Simulation summary

LDA (VWN) run on trigonal Ru3Rh2Ag in P3m1 finished: density of states within about 0.2 eV of the Fermi energy = 1.093 states/eV per atom
PET-OMAD-S (machine-learned potential) run on CaPbSSe in R3m finished: elastic stiffness c44 = 41.65 GPa, Poisson's ratio νH in the Hill approximation = 0.267, longitudinal sound speed in the polycrystalline material = 3.904 km s⁻¹, polycrystalline shear wave velocity = 2.200 km s⁻¹, elastic-constant Debye temperature TD = 247.0 K
r²SCAN run on Sc2Te in P63mc finished: density ρ = 4.556 g/cm^3, mean nearest-neighbour distance = 2.903 Å, cell parameter a = 3.814 Å, cell parameter along the c axis = 12.59 Å, average Te-site bond length (6 nearest neighbors) = 2.904 Å
HSE06 run on orthorhombic Re2CoSn3 in Cmmm (remark: doubtful: the cells may be in different spin or electronic states, so their differences needn't come from the stated change; without LO-TO splitting) finished: maximum zone-center phonon frequency (no LO-TO splitting) = 226 cm-1
r²SCAN run on trigonal Lu2HfN3 in P-3m1 finished: density of states within about 0.4 eV of the Fermi energy = 0.165 states/eV per atom
r²SCAN run on rhombohedral NaFeS3 in R-3 finished: elastic stiffness c44 = 8.34 GPa, Poisson's ratio νH in the Hill approximation = 0.377, longitudinal sound speed in the polycrystalline material = 4.414 km s⁻¹, polycrystalline shear wave velocity = 1.962 km s⁻¹, elastic-constant Debye temperature TD = 246.6 K
HSE06 run on tetragonal CdZrZn2 in P4/mmm (remark: without LO-TO splitting) finished: maximum zone-center phonon frequency (no LO-TO splitting) = 185 cm-1
HSE06 run on monoclinic ordered Cd0.4Hg0.4Zn0.2S0.2Te0.8 in Cm finished: calculated band-gap energy = 0.78 eV
LDA run on orthorhombic TaMoAs2 in Imm2 finished: enthalpy of formation = -0.44 eV/atom
PBEsol run on monoclinic RbC2O2 in C2/m finished: average Rb-site bond length (6 nearest neighbors) = 2.913 Å
PET-MAD-S 1.6 (machine-learned potential) run on trigonal RaMgPH in P3m1, using the RaMgAsH cell parameters (remark: without LO-TO splitting) finished: maximum zone-center phonon frequency (no LO-TO splitting) = 1002 cm-1
HSE03 run on rhombohedral Co2PdSn4 in R-3m finished: density of states within about 0.2 eV of the Fermi energy = 0.430 states/eV per atom
PBEsol run on tetragonal RbKS in P42/mmc finished: me* = 0.34 m_e
r²SCAN run on cubic ordered Sr0.25Ca0.75O in Pm-3m finished: mean atomic volume = 14.7 Å³/atom
LDA run on rhombohedral SnAs2S2Te2 in R3m finished: enthalpy of formation = -0.16 eV/atom
WC run on tetragonal CaLiSb in I4/mmm (remark: without LO-TO splitting) finished: maximum zone-center phonon frequency (no LO-TO splitting) = 326 cm-1